SiF2 adspecies on the Si termination of NbSi2(10-12) was studied in RPBE//rev-vdW-DF2 (remark: the same calculation in rev-vdW-DF2 missed its lab check on binding energies), where its harmonic ΔG_ads at 200 °C, 10 Pa equals -0.13 eV, its harmonic ΔG_ads at 300 °C, 10 Pa equals 0.12 eV and its harmonic ΔG_ads at 400 °C, 10 Pa equals 0.36 eV.
Al(C2H5)Br2 adspecies on the Al termination of Al3Ti(110) was studied in r2SCAN+rVV10//rev-vdW-DF2 (remark: the same calculation in rev-vdW-DF2 missed its lab check on binding energies; some starts fell apart, so it may be short-lived), where its harmonic ΔG_ads at 200 °C, 10 Pa equals -0.63 eV, its harmonic ΔG_ads at 300 °C, 10 Pa equals -0.36 eV and its harmonic ΔG_ads at 400 °C, 10 Pa equals -0.08 eV.
Within r2SCAN+rVV10//rev-vdW-DF2, C2H6/Ru(0001) (remark: the same calculation in rev-vdW-DF2 missed its lab check on binding energies) is found to have a harmonic ΔG_ads at 200 °C, 10 Pa of 0.59 eV, a harmonic ΔG_ads at 300 °C, 10 Pa of 0.79 eV and a harmonic ΔG_ads at 400 °C, 10 Pa of 0.98 eV.
SiH3CH3 adsorbed on δ-Ni2Si(100) (b < a < c setting) with Ni termination was studied in r2SCAN+rVV10//rev-vdW-DF2 (remark: the same calculation in rev-vdW-DF2 missed its lab check on binding energies), where its harmonic ΔG_ads at 200 °C, 10 Pa equals -0.90 eV, its harmonic ΔG_ads at 300 °C, 10 Pa equals -0.66 eV and its harmonic ΔG_ads at 400 °C, 10 Pa equals -0.42 eV.
Within rev-vdW-DF2, HF adsorbed on Rh(111) (remark: this method missed its lab check on binding energies) is found to have a harmonic ΔG_ads at 200 °C, 10 Pa of 0.69 eV, a harmonic ΔG_ads at 300 °C, 10 Pa of 0.87 eV and a harmonic ΔG_ads at 400 °C, 10 Pa of 1.04 eV.
cyclo[C(CH3)(SiH3)CHCHCHCH] adsorbed on Sc/Si-terminated ScSi(010) (axes c < a < b) was studied in r2SCAN+rVV10//rev-vdW-DF2 (remark: the same calculation in rev-vdW-DF2 missed its lab check on binding energies; the program warned about an electronic state), where its harmonic ΔG_ads at 200 °C, 10 Pa equals -0.87 eV, its harmonic ΔG_ads at 300 °C, 10 Pa equals -0.57 eV and its harmonic ΔG_ads at 400 °C, 10 Pa equals -0.28 eV.
AlI adsorbed on NiAl(110) exposing both Al and Ni atoms was studied in RPBE//rev-vdW-DF2 (remark: the same calculation in rev-vdW-DF2 missed its lab check on binding energies), where its harmonic ΔG_ads at 200 °C, 10 Pa equals -0.81 eV, its harmonic ΔG_ads at 300 °C, 10 Pa equals -0.56 eV and its harmonic ΔG_ads at 400 °C, 10 Pa equals -0.32 eV.
AlHF2/W(110) was studied in r2SCAN+rVV10//rev-vdW-DF2 (remark: the same calculation in rev-vdW-DF2 missed its lab check on binding energies), where its harmonic ΔG_ads at 200 °C, 10 Pa equals -1.65 eV, its harmonic ΔG_ads at 300 °C, 10 Pa equals -1.40 eV and its harmonic ΔG_ads at 400 °C, 10 Pa equals -1.15 eV.
CpH adsorbed on Mo/Si-terminated tetragonal MoSi2(110) was studied in optB88-vdW//rev-vdW-DF2 (remark: the same calculation in rev-vdW-DF2 missed its lab check on binding energies), where its harmonic ΔG_ads at 200 °C, 10 Pa equals -0.27 eV, its harmonic ΔG_ads at 300 °C, 10 Pa equals 0.02 eV and its harmonic ΔG_ads at 400 °C, 10 Pa equals 0.31 eV.
Within rev-vdW-DF2, adsorbed CO2 on the Ru/Si-terminated (110) surface of CsCl-type RuSi (remark: this method missed its lab check on binding energies) is found to have a harmonic ΔG_ads at 200 °C, 10 Pa of 0.78 eV, a harmonic ΔG_ads at 300 °C, 10 Pa of 0.97 eV and a harmonic ΔG_ads at 400 °C, 10 Pa of 1.15 eV.
Within RPBE//rev-vdW-DF2, MoO2Br2 adsorbed on Mo(111) (remark: the same calculation in rev-vdW-DF2 missed its lab check on binding energies) is found to have a harmonic ΔG_ads at 200 °C, 10 Pa of -3.08 eV, a harmonic ΔG_ads at 300 °C, 10 Pa of -2.78 eV and a harmonic ΔG_ads at 400 °C, 10 Pa of -2.49 eV.
Within optB88-vdW//rev-vdW-DF2, the cyclo[C(CH2CH3)CH2CH2CH2CH] surface species on iridium (111) (remark: the same calculation in rev-vdW-DF2 missed its lab check on binding energies) is found to have a harmonic ΔG_ads at 200 °C, 10 Pa of -0.09 eV, a harmonic ΔG_ads at 300 °C, 10 Pa of 0.20 eV and a harmonic ΔG_ads at 400 °C, 10 Pa of 0.50 eV.
NH3 adsorbed on Si-terminated ZrSi2(021) (axes c < a < b) was studied in RPBE//rev-vdW-DF2 (remark: the same calculation in rev-vdW-DF2 missed its lab check on binding energies), where its harmonic ΔG_ads at 200 °C, 10 Pa equals 0.67 eV, its harmonic ΔG_ads at 300 °C, 10 Pa equals 0.90 eV and its harmonic ΔG_ads at 400 °C, 10 Pa equals 1.13 eV.
Within optB88-vdW//rev-vdW-DF2, adsorbed C2H2 on Al-terminated θ-CuAl2(001) (remark: the same calculation in rev-vdW-DF2 missed its lab check on binding energies) is found to have a harmonic ΔG_ads at 200 °C, 10 Pa of -1.02 eV, a harmonic ΔG_ads at 300 °C, 10 Pa of -0.77 eV and a harmonic ΔG_ads at 400 °C, 10 Pa of -0.52 eV.
Within RPBE//rev-vdW-DF2, atomic I adsorbed on Al/Sc-terminated Al3Sc(111) (remark: the same calculation in rev-vdW-DF2 missed its lab check on binding energies) is found to have a harmonic ΔG_ads at 200 °C, 10 Pa of -1.54 eV, a harmonic ΔG_ads at 300 °C, 10 Pa of -1.33 eV and a harmonic ΔG_ads at 400 °C, 10 Pa of -1.13 eV.
Within r2SCAN+rVV10//rev-vdW-DF2, BHCl2/Cu(111) (remark: the same calculation in rev-vdW-DF2 missed its lab check on binding energies) is found to have a harmonic ΔG_ads at 200 °C, 10 Pa of 0.15 eV, a harmonic ΔG_ads at 300 °C, 10 Pa of 0.40 eV and a harmonic ΔG_ads at 400 °C, 10 Pa of 0.65 eV.
C2H2* on Si-terminated TiSi(210) (cell axes b < c < a) was studied in RPBE//rev-vdW-DF2 (remark: the same calculation in rev-vdW-DF2 missed its lab check on binding energies), where its harmonic ΔG_ads at 200 °C, 10 Pa equals -0.51 eV, its harmonic ΔG_ads at 300 °C, 10 Pa equals -0.25 eV and its harmonic ΔG_ads at 400 °C, 10 Pa equals 0.01 eV.
Within r2SCAN+rVV10//rev-vdW-DF2, Si2Cl6 adsorbed on Co/Si-terminated CoSi(100) (remark: the same calculation in rev-vdW-DF2 missed its lab check on binding energies; some starts fell apart, so it may be short-lived; the slab's lower magnetic state isn't used) is found to have a harmonic ΔG_ads at 200 °C, 10 Pa of -0.48 eV, a harmonic ΔG_ads at 300 °C, 10 Pa of -0.20 eV and a harmonic ΔG_ads at 400 °C, 10 Pa of 0.08 eV.
CO/Ni(111) was studied in optB88-vdW//rev-vdW-DF2 (remark: the same calculation in rev-vdW-DF2 missed its lab check on binding energies), where its harmonic ΔG_ads at 200 °C, 10 Pa equals -0.76 eV, its harmonic ΔG_ads at 300 °C, 10 Pa equals -0.52 eV and its harmonic ΔG_ads at 400 °C, 10 Pa equals -0.29 eV.
Al(CH2CHCH2)Cl2 adsorbed on Al/Rh-terminated RhAl(110) was studied in rev-vdW-DF2 (remark: this method missed its lab check on binding energies), where its harmonic ΔG_ads at 200 °C, 10 Pa equals -1.07 eV, its harmonic ΔG_ads at 300 °C, 10 Pa equals -0.77 eV and its harmonic ΔG_ads at 400 °C, 10 Pa equals -0.47 eV.
Within r2SCAN+rVV10//rev-vdW-DF2, Al(iPr-amd)(C2H5)2 adsorbed on Al/Co-terminated CoAl(110) (iPr-amd: N,N'-diisopropylacetamidinate) (remark: the same calculation in rev-vdW-DF2 missed its lab check on binding energies; some starts fell apart, so it may be short-lived; the slab's lower magnetic state isn't used) is found to have a harmonic ΔG_ads at 200 °C, 10 Pa of -0.01 eV, a harmonic ΔG_ads at 300 °C, 10 Pa of 0.34 eV and a harmonic ΔG_ads at 400 °C, 10 Pa of 0.69 eV.
Within optB88-vdW//rev-vdW-DF2, the SiH3OC(CH3)(CHC(CH3)(O)) surface species on (011)-oriented, Si-terminated PtSi (axes chosen so that b < a < c) (remark: the same calculation in rev-vdW-DF2 missed its lab check on binding energies; a lower, chelated state may have been missed) is found to have a harmonic ΔG_ads at 200 °C, 10 Pa of -1.16 eV, a harmonic ΔG_ads at 300 °C, 10 Pa of -0.86 eV and a harmonic ΔG_ads at 400 °C, 10 Pa of -0.56 eV.
HCHO* on Si-terminated TiSi2(021) (C49 phase, cell with a < c < b) was studied in RPBE//rev-vdW-DF2 (remark: the same calculation in rev-vdW-DF2 missed its lab check on binding energies; the surface itself rearranges), where its harmonic ΔG_ads at 200 °C, 10 Pa equals 0.22 eV, its harmonic ΔG_ads at 300 °C, 10 Pa equals 0.49 eV and its harmonic ΔG_ads at 400 °C, 10 Pa equals 0.75 eV.
Within r2SCAN+rVV10//rev-vdW-DF2, Ti(CH3)Cl3 adsorbed on TiN(100) exposing both N and Ti atoms (remark: the same calculation in rev-vdW-DF2 missed its lab check on binding energies) is found to have a harmonic ΔG_ads at 200 °C, 10 Pa of -2.41 eV, a harmonic ΔG_ads at 300 °C, 10 Pa of -2.11 eV and a harmonic ΔG_ads at 400 °C, 10 Pa of -1.81 eV.